[r²SCAN] Sn3SeTe2 [I4/mmm], at 3 GPa: unit-cell parameter a = 4.347 Å, unit cell dimension c = 18.40 Å, theoretical density = 6.593 g/cm³, nearest-neighbor distance averaged over all atoms = 3.011 Å, shortest bond length from Sn to its first coordination sphere = 2.946 Å, d_max from Sn to its first coordination shell = 3.150 Å